Calculated properties

reactant complex of the gas-phase protolysis Nb((CH3)3CN)(N(CH3)2)3 + N2H4 → Nb((CH3)3CN)(N(CH3)2)2(NH2NH) + HN(CH3)2, spin singlet by r2SCAN-D4//ωB97X-D3(BJ) (remark: not checked against measurements) -> relative enthalpy at 298 K (vs. separated reactants) -41.2 kJ/mol